{"formula": "PtSe2-supported PtSSe layer (Se-Pt-S upward) in AbC AcB registry", "case": "stacking sequence read from the bottom up, capital letters denote anions, lattice-matched by strain", "xc": "rev-vdW-DF2", "remark": "not checked against measurements", "out-of-plane potential difference (top minus bottom, in vacuum) [mV]": -604.5, "interlayer shear mode frequency in the rigid-layer approximation [1/cm]": 18.1, "interlayer breathing mode frequency in the rigid-layer approximation [1/cm]": 27.2}
{"formula": "4-layer GaSe stack in AbbA BccB CaaC AccA stacking order", "case": "sites labeled bottom to top, uppercase for anions and lowercase for cations", "xc": "HSE06-D3(BJ) on r²SCAN+rVV10 geometries", "remark": "not checked against measurements", "out-of-plane potential difference (top minus bottom, in vacuum) [mV]": -31.5, "out-of-plane polarization P_2D (positive upward) [pC/m]": -0.279}